Calculations on the neutral Ti_Ta defect (next to 5 Si, 6 Ta and 4 Ti) in Ti5Ta5Si6 (Amm2, #38) (32-atom cell, from the pure elements) with PET-MAD-S 1.6 (machine-learned potential) yield an E_form of -0.27 eV.

With LDA, we obtain for Y3C2 (R-3m, #166) (remark: doubtful: it includes the strain energy of another functional's geometry) an E_f of -0.29 eV atom⁻¹.

With GGA-PBEsol, we obtain for the (100) surface of SbAlTe3 (P-1) (8.1 Å film) a valence band maximum below the vacuum level of 5.26 eV.

With r2SCAN+rVV10, we obtain for the (110) facet of CaV3O8 (C2/m, #12) (14.0 Å film) a valence band maximum below the vacuum level of 5.30 eV.

With AM05, we obtain for a neutral In-on-Se antisite (3-fold site) in YInSe2 (R3m) (28-atom cell) (remark: doubtful: the moment doesn't fit the electron count, so bands are partly filled on this k-mesh) a total magnetic moment per cell of 0.558 Bohr magnetons and a highest spin magnetic moment among all atomic sites of 0.045 Bohr magnetons.

With BLYP, we obtain for the Sb_Bi defect (site 2 of 2) in LiIrBi2O6 (R3, #146) (1 in 6) a N(E) within ~0.4 eV of EF of 0.407 states/eV per atom.

Calculations on the Ni_Co defect in LaCoPdSb2 (Cmme, #67) (1 in 6) with BEEF-vdW yield a N(E) within ~0.4 eV of EF of 0.529 states/eV per atom.

With v2-sregTM, we obtain for the Ca_Cr defect (12-fold site) in Cr23C6 (Fm-3m, #225) (1 in 23) a N(E) within ~0.4 eV of EF of 0.821 states/eV per atom.

Calculations on the (10-11) facet of Fe3Ge2 (R-3m, #166) (12.5 Å film) with r²SCAN yield a net magnetic moment μ of 1.43 Bohr magnetons per atom.

Calculations on the neutral V_Ni defect in β-UNiO4 (24-atom cell) with TM yield a calculated gap between the highest occupied and lowest unoccupied levels of 0.000 eV.

With r2SCAN+SOC, we obtain for Ti2SnN (P63/mmc, #194) a calculated energy band gap of 0.00 eV.

With rev-vdW-DF2, we obtain for the As_Se defect (site 1 of 4) in HfSeTe (P3m1, #156) (1 in 16) a N(E) within ~0.4 eV of EF of 0.208 states/eV per atom.